Compound & Symmetry & System & Method & Remark & Result \\
\hline
tetragonal lithium silver gallium sulfide (LiAgGa2S4) & I-42m, no. 121 & +2.4% (001) biaxial strain, out-of-plane dimension fixed & LDA & - & lowest optical-branch frequency at the BZ center (negative for an imaginary mode) 64.91 1/cm \\
cubic CaLiScIn intermetallic & F-43m, no. 216 & in the unit cell of CaMgScIn & SOGGA & - & lowest optical-branch frequency at the BZ center (negative for an imaginary mode) 127.4 1/cm \\
trigonal zirconium titanium platinum silicide (ZrTi2Pt3Si3) & P3m1, no. 156 & - & r²SCAN & - & lowest optical-branch frequency at the BZ center (negative for an imaginary mode) 75.58 1/cm; average ε∞ 15.97; directionally averaged long-wavelength refractive index 3.996 \\
tetragonal HfTiMoAu intermetallic & P4mm, no. 99 & - & r²SCAN & - & lowest optical-branch frequency at the BZ center (negative for an imaginary mode) 93.43 1/cm \\
orthorhombic ordered Ge0.25Si0.75O2 & Pmmm, no. 47 & - & r²SCAN & - & lowest optical-branch frequency at the BZ center (negative for an imaginary mode) 203.3 1/cm; lattice thermal conductivity (κxx + κyy + κzz)/3 at 300 K 50.06 W/m·K; κl,avg (300 K, no isotope scattering) 51.95 W/m·K \\
tetragonal Ba2Sr2Cu intermetallic & P4/mmm, no. 123 & - & PET-OMat-S (machine-learned potential) & - & lowest optical-branch frequency at the BZ center (negative for an imaginary mode) 33.70 1/cm \\
TiNiIrSn & I-4m2 & on the lattice of TiIrRhSn & r²SCAN & doubtful: differences from other cells or methods may come from unequal k-meshes, smearings or other settings & lowest optical-branch frequency at the BZ center (negative for an imaginary mode) 122.1 1/cm \\
Rb4ClBr3 & Pm-3m & +1.2% uniaxial strain along [110] & BEEF-vdW & - & lowest optical-branch frequency at the BZ center (negative for an imaginary mode) 28.05 1/cm \\
orthorhombic gold arsenide (AuAs) & Cmcm, no. 63 & - & PET-OMAD-S (machine-learned potential) & - & lowest optical-branch frequency at the BZ center (negative for an imaginary mode) 62.57 1/cm \\
Ti2ZrMoC4 & Pmmm & - & PET-OMat-S (machine-learned potential) & - & lowest optical-branch frequency at the BZ center (negative for an imaginary mode) 129.3 1/cm \\
orthorhombic strontium yttrium silver selenide (SrYAgSe3) & Cmcm, no. 63 & - & PET-MAD-S 1.6 (machine-learned potential) & - & lowest optical-branch frequency at the BZ center (negative for an imaginary mode) 42.60 1/cm \\
cubic ordered PdIn0.5Ga0.5 & Fm-3m, no. 225 & - & PBEsol & - & lowest optical-branch frequency at the BZ center (negative for an imaginary mode) 105.2 1/cm \\
tetragonal VFe2Cu intermetallic & I-4m2, no. 119 & in the unit cell of VCuPd2 & r²SCAN & doubtful & lowest optical-branch frequency at the BZ center (negative for an imaginary mode) 140.6 1/cm \\
tetragonal Ti3ReCo2 intermetallic & P4/mmm, no. 123 & - & r²SCAN & - & lowest optical-branch frequency at the BZ center (negative for an imaginary mode) 100.5 1/cm \\
tetragonal Sc2PdAg intermetallic & P4/mmm, no. 123 & - & r²SCAN & - & lowest optical-branch frequency at the BZ center (negative for an imaginary mode) 86.61 1/cm \\
cubic CrPb4 intermetallic & Im-3m, no. 229 & - & LDA & not the ground state & lowest optical-branch frequency at the BZ center (negative for an imaginary mode) -34.62 1/cm \\
AlGa3P4 & P3m1 & +3.6% shear strain between [0001] and [1-100] & PET-MAD-S 1.6+D3(BJ) (machine-learned potential) & - & lowest optical-branch frequency at the BZ center (negative for an imaginary mode) 66.20 1/cm \\
NiAs-type PtSn & - & (0001) in-plane biaxial strain of -1.5% & SG4 & - & lowest optical-branch frequency at the BZ center (negative for an imaginary mode) 87.70 1/cm \\
Al6P5As & C222 & at 2 GPa & r²SCAN & - & lowest optical-branch frequency at the BZ center (negative for an imaginary mode) 119.1 1/cm; lattice thermal conductivity (κxx + κyy + κzz)/3 at 300 K 52.41 W/m·K; κl,avg (300 K, no isotope scattering) 52.41 W/m·K \\
tetragonal manganese aluminum & P4/mmm, no. 123 & - & BEEF-vdW & - & lowest optical-branch frequency at the BZ center (negative for an imaginary mode) 327.2 1/cm \\
rhombohedral nickel vanadium fluoride (NiVF6) & R-3, no. 148 & in the unit cell of NiWF6 & PBEsol & - & lowest optical-branch frequency at the BZ center (negative for an imaginary mode) 88.18 1/cm \\
rhombohedral cesium lead oxide (Cs2Pb2O3) & R-3m, no. 166 & - & r²SCAN & - & lowest optical-branch frequency at the BZ center (negative for an imaginary mode) 17.19 1/cm; average ε∞ 4.370; directionally averaged long-wavelength refractive index 2.090 \\
rhombohedral ordered In0.8Al0.2P0.8Sb0.2 & R3m, no. 160 & - & PET-MAD-S 1.6 (machine-learned potential) & - & lowest optical-branch frequency at the BZ center (negative for an imaginary mode) 31.57 1/cm; lattice thermal conductivity (κxx + κyy + κzz)/3 at 300 K 11.14 W/m·K; κph(300 K) perpendicular to the c axis 14.14 W/m·K; κL along the c axis at 300 K 5.134 W/m·K; κl,avg (300 K, no isotope scattering) 11.18 W/m·K \\
monoclinic TiPtSSe3 & Pm, no. 6 & (100) in-plane biaxial strain of +1.5% & r2SCAN+D3(BJ) & - & lowest optical-branch frequency at the BZ center (negative for an imaginary mode) 87.74 1/cm \\
kotulskite (palladium monotelluride) & P63/mmc, no. 194 & (0001) in-plane biaxial strain of +0.5% & rev-vdW-DF2 & - & lowest optical-branch frequency at the BZ center (negative for an imaginary mode) 81.24 1/cm \\
tetragonal Pt5Au intermetallic & P4/mmm, no. 123 & +2.4% (001) biaxial strain, out-of-plane dimension fixed & EAM (force field) & - & lowest optical-branch frequency at the BZ center (negative for an imaginary mode) 44.84 1/cm \\
orthorhombic PbGe3Si6 & Imm2, no. 44 & - & PET-OMAD-S (machine-learned potential) & - & lowest optical-branch frequency at the BZ center (negative for an imaginary mode) 36.42 1/cm \\
Zn3InAlS6 & R3m & on the lattice of Zn3GaAlS6 & PET-OMAD-S+D3(BJ) (machine-learned potential) & - & lowest optical-branch frequency at the BZ center (negative for an imaginary mode) 16.44 1/cm \\
orthorhombic Ag2SnSeTe2 & Cmc21, no. 36 & - & PET-OMat-S (machine-learned potential) & - & lowest optical-branch frequency at the BZ center (negative for an imaginary mode) 21.78 1/cm \\
trigonal ordered In0.75Al0.25As0.5Sb0.5 & P3m1, no. 156 & pressure: 6 GPa & GAM & - & lowest optical-branch frequency at the BZ center (negative for an imaginary mode) 20.36 1/cm \\
tetragonal scandium hafnium vanadium phosphide (ScHfV2P2) & I4mm, no. 107 & - & PET-OMAD-S (machine-learned potential) & - & lowest optical-branch frequency at the BZ center (negative for an imaginary mode) 141.5 1/cm \\
LiH4WNS4 & I-4 & - & optPBE-vdW & - & lowest optical-branch frequency at the BZ center (negative for an imaginary mode) -173.3 1/cm \\